ReTe₂Cl₁₂ (No. 2), ε_[001] = -2.4%, uniaxial by B1WC => maximum site-projected spin moment 2.403 μ_B
FePd3Au (Cmcm), on the lattice of FePd3Cu by HSE06 => net spin moment 0.9 Bohr magnetons per atom